Computed values

Sm3ThN4 [#65] by DFT-r2SCAN -> incompressibility 165 GPa
PdZn3 [#221] by DFT-r2SCAN -> average volume per atom 13.9 Å^3/atom
orthorhombic IrSi, H at an interstitial site (H_i) by DFT-r2SCAN -> H–host binding energy for a single guest atom -0.59 eV, volume change on inserting one H atom 4.5 Å³, change in total magnetization of the cell upon insertion of one H atom 0.00 μ_B
Hg3Cd8NbSe12 [#1] by r2SCAN+rVV10 -> average volume per atom 28.8 Å^3/atom
Ca3SbBO3 [P63/mmc] by DD-r2SCANH with spin-orbit coupling -> computed band-gap energy 3.36 eV
dmitryivanovite (CaAl2O4), B at an interstitial site (B_i) by DFT-r2SCAN -> B–host binding energy for a single guest atom -4.47 eV
NiAs-type PtSb [P63/mmc] by DFT-PBEsol -> shear modulus G 36 GPa, E-modulus 98 GPa
HfVGe [#129] by r2SCAN+rVV10 -> incompressibility 152 GPa
Pt4Cd3In [#139] by r2SCAN+rVV10 -> incompressibility 170 GPa
β-Mg2P2O7 [C2/m] by DFT-HSE06 -> computed band-gap energy 7.49 eV
Hf3GeN [#63] by DFT-r2SCAN -> incompressibility 181 GPa
1T-HfS2 [P-3m1], no spin by rev-vdW-DF2 -> mass density 6.08 g cm⁻³ [lab value: HfS2 (hexagonal, P-3m1): density = 6.03 g/cm³ (theoretical density)]